DFT results

180° domain wall of (010) orientation in ZrO2 in its polar orthorhombic Pca2_1 structure, with the tetragonal pattern reversed and the polar layers shifted by half a cell, at -2% biaxial strain across the polar axis / PBEsol (remark: not checked against measurements; the wall didn't survive in r2SCAN+rVV10) / wall energy: 208.6 mJ/m² / barrier for the whole wall to move one step (with oxygen staying in its cation tetrahedron): 275.6 mJ/m²
180° domain wall of (010) orientation in HfO2 in its polar orthorhombic Pca2_1 structure, with the tetragonal pattern reversed and the polar layers in register, which is locally Pbca, strained across the polar axis by -3% along a and 0% along b / PBEsol (remark: not checked against measurements) / wall energy: -50.2 mJ/m² / barrier for the whole wall to move one step (with oxygen staying in its cation tetrahedron): 427.7 mJ/m² / change in polarization across the wall (with oxygen staying in its cation tetrahedron): 117.0 μC/cm²